Simulation summary

## wet hydrolysis step breaking the Si–C bond of SiF<sub>3</sub>–CH<sub>2</sub>Cl, a low-k film cluster model with or without prior plasma exposure, associative mechanism, in pure water, 3 extra water molecules treated explicitly
ωB97M-V/SMD//B3LYP-D4 results
remark: this method missed its lab check; in ωB97M-V/SMD it lies below a neighboring minimum, so is no barrier from that side
free energy of the hydrogen-transfer transition state TS2 with respect to the isolated reactants at 25 °C: 13.1 kJ mol⁻¹

## splitting of Ga(OH)<sub>2</sub>(H<sub>2</sub>O)-NHGa(OH)<sub>2</sub>(H<sub>2</sub>O) (model cluster for GaN) at its Ga–N bond by aqueous HF with two etchant molecules taking part, microsolvated by 3 additional H2O, c(preassociated etchant) = 1 mol/L, entering ligand first adds to the metal center
LC-ωPBE-D3(BJ)/SMD//B3LYP-D4 results
remark: this method missed its lab check; includes the metal's uptake of water; the metal may hold too few waters; forms with a further bridge, which can be much lower, were left out
free energy of the second transition state (formation of the Ga–F bond) relative to the isolated reactants at 25 °C: -13.5 kJ mol⁻¹

## Si-N cleavage reaction in the SiN_x wet etch by aqueous H<sub>3</sub>PO<sub>4</sub> (model cluster Si(NH<sub>2</sub>)(OH)<sub>2</sub>-NH<sub>2</sub>), microsolvated by 3 extra waters, 1 mol/L etchant, associative route
PBE0-D3(BJ)/SMD//B3LYP-D4 results
remark: this method missed its lab check; in ωB97M-V/SMD it lies below a neighboring minimum, so is no barrier from that side
free energy of the hydrogen-transfer transition state TS2 with respect to the isolated reactants at 25 °C: -33.3 kJ mol⁻¹

## cleavage of Si-O in Si(OH)<sub>3</sub>-OB(OH)<sub>2</sub> (cluster model for borosilicate glass) by 2 × HF, in water, explicit solvation by 3 extra waters, 1 molar etchant in preassociated form, associative channel
ωB97M-V/SMD//B3LYP-D4 results
remark: this method missed its lab check; in ωB97M-V/SMD it lies below a neighboring minimum, so is no barrier from that side
free energy of the hydrogen-transfer transition state TS2 with respect to the isolated reactants at 25 °C: 30.0 kJ mol⁻¹

## Ti-N bond breaking by aqueous HF etchant on surface-oxidized Ti nitride (surface cluster model Ti(OH)<sub>3</sub>-NHTi(OH)<sub>3</sub>), plus 3 explicit H2O, etchant conc. 1 M, route beginning with attachment of the incoming group to the metal
PBE0-D3(BJ)/SMD//B3LYP-D4 results
remark: this method missed its lab check; no saddle was found, so a constrained structure stands in for it; includes the metal's uptake of water; the metal may hold too few waters; forms with a further bridge, which can be much lower, were left out
G(TS2) − G(separated reactants) for the Ti–N bond-breaking step at 25 °C: -32.1 kJ mol⁻¹

## the aqueous cleavage of the Si-O bond of SiF3-OSiH3 (a cluster model of SiO2) by HF, no further explicit waters, etchant at 1 mol/L, associative path
ωB97M-V/C-PCM//B3LYP-D4 results
remark: this method missed its lab check; no saddle was found, so a constrained structure stands in for it; in ωB97M-V/SMD it lies below a neighboring minimum, so is no barrier from that side
G(TS2) − G(separated reactants) for the Si–O bond-breaking step at 25 °C: 21.6 kJ mol⁻¹

## aqueous-phase Si–H bond scission by H2O with H<sub>3</sub>PO<sub>4</sub> assistance in the Si model cluster Si(SiH<sub>3</sub>)<sub>2</sub>(OH)-H, microsolvated by 3 extra waters, 1 mol/L etchant, associative route
LC-ωPBE-D3(BJ)/SMD//B3LYP-D4 results
remark: this method missed its lab check; in ωB97M-V/SMD it lies below a neighboring minimum, so is no barrier from that side
free energy of the hydrogen-transfer transition state TS2 with respect to the isolated reactants at 25 °C: 104.9 kJ mol⁻¹

## NH<sub>3</sub>-assisted hydrolysis of the Si–H bond in SiH<sub>3</sub>-H in aqueous solution, microsolvated by 3 extra waters, 1 mol/L etchant, associative route
LC-ωPBE-D3(BJ)/SMD//B3LYP-D4 results
remark: this method missed its lab check; no saddle was found, so a constrained structure stands in for it
G(TS2) − G(separated reactants) for the Si–H bond-breaking step at 25 °C: 94.3 kJ mol⁻¹

## OH⁻ attack on a Si(GeH<sub>3</sub>)(SiH<sub>3</sub>)(OH)-GeH<sub>3</sub> cluster representing SiGe with Si–Ge bond rupture in aqueous medium, microsolvated by 3 extra waters, 1 mol/L etchant, associative route
PBE0-D3(BJ)/SMD//B3LYP-D4 results
remark: this method missed its lab check; no saddle was found, so a constrained structure stands in for it
G(TS2) − G(separated reactants) for the Si–Ge bond-breaking step at 25 °C: 21.3 kJ mol⁻¹

## SiH(SiH<sub>3</sub>)<sub>2</sub>-H + F⁻ (aqueous Si-H cleavage, Si cluster model), no further explicit waters, etchant at 1 mol/L, associative path
DLPNO-CCSD(T)/CBS//B3LYP-D4 plus ωB97M-V/SMD solvation results
remark: this method missed its lab check; no saddle was found, so a constrained structure stands in for it; in ωB97M-V/SMD it lies below a neighboring minimum, so is no barrier from that side; with so few waters the separated reactants lie too high, so the etchant seems too reactive
G(TS2) − G(separated reactants) for the Si–H bond-breaking step at 25 °C: 61.5 kJ mol⁻¹

## OH⁻ attack on a SiF<sub>3</sub>-OSi(OH)<sub>3</sub> cluster representing SiO<sub>2</sub> with Si–O bond rupture in aqueous medium, microsolvated by 2 extra waters, 1 mol/L etchant, associative route
ωB97M-V/SMD//B3LYP-D4 results
remark: this method missed its lab check; in ωB97M-V/SMD it lies below a neighboring minimum, so is no barrier from that side
free energy of the second transition state (formation of the Si–O bond) relative to the isolated reactants at 25 °C: -67.2 kJ mol⁻¹

## aqueous H<sub>3</sub>PO<sub>4</sub>-mediated cleavage of Si-O in SiF<sub>3</sub>-OAl(OH)<sub>3</sub>⁻, a cluster mimicking Al silicate, microsolvated by 3 extra waters, 1 mol/L etchant, associative route
PBE0-D3(BJ)/SMD//B3LYP-D4 results
remark: this method missed its lab check; in ωB97M-V/SMD it lies below a neighboring minimum, so is no barrier from that side; includes the metal's uptake of water; the metal may hold too few waters; forms with a further bridge, which can be much lower, were left out
free energy of the hydrogen-transfer transition state TS2 with respect to the isolated reactants at 25 °C: 0.8 kJ mol⁻¹

## Si-O cleavage by aqueous HF/HCl in a Si(OSiH<sub>3</sub>)(OH)F-OSiH<sub>3</sub> cluster representing SiO<sub>2</sub>, explicit solvation by 3 extra waters, 1 molar etchant in preassociated form, associative channel
ωB97M-V/C-PCM//B3LYP-D4 results
remark: this method missed its lab check; in ωB97M-V/SMD it lies below a neighboring minimum, so is no barrier from that side
free energy of the hydrogen-transfer transition state TS2 with respect to the isolated reactants at 25 °C: 44.4 kJ mol⁻¹

## aqueous Al-O scission with HCl as the etching species (Al(OH)<sub>2</sub>(H<sub>2</sub>O)-OAl(OH)<sub>2</sub>(H<sub>2</sub>O) cluster for Al<sub>2</sub>O<sub>3</sub>), microsolvated by 3 additional H2O, c(preassociated etchant) = 1 mol/L, entering ligand first adds to the metal center
LC-ωPBE-D3(BJ)/SMD//B3LYP-D4 results
remark: this method missed its lab check; the vibrations don't confirm a saddle; includes the metal's uptake of water; the metal may hold too few waters; forms with a further bridge, which can be much lower, were left out
G(TS2) − G(separated reactants) for the Al–O bond-breaking step at 25 °C: -1.2 kJ mol⁻¹

## Cd–Se oxidation by Br<sub>2</sub>(aq) in CdSe modeled as the Cd(OH)(H<sub>2</sub>O)<sub>2</sub>-SeH cluster, with 3 extra water molecules treated explicitly, 1 mol L⁻¹ etchant, oxidation via a multistep mechanism
ωB97M-V/SMD//B3LYP-D4 results
remark: this method missed its lab check; no saddle was found, so a constrained structure stands in for it; in ωB97M-V/SMD it lies below a neighboring minimum, so is no barrier from that side; includes the metal's uptake of water; the metal may hold too few waters
ΔG(separated reactants → TS2) for Br–Br bond cleavage at 25 °C: -57.0 kJ mol⁻¹

## aqueous cleavage of the Si-O bond of Si(OH)3-OCH3 (a cluster model of deposited SiO2) by water (helped by H3PO4), microsolvated by 3 extra waters, 1 mol/L etchant, associative route
ωB97M-V/C-PCM//B3LYP-D4 results
remark: this method missed its lab check; in ωB97M-V/SMD it lies below a neighboring minimum, so is no barrier from that side
relative Gibbs energy of TS2 (Si-O cleavage and H transfer, 25 °C, separated reactants = 0): 66.4 kJ mol⁻¹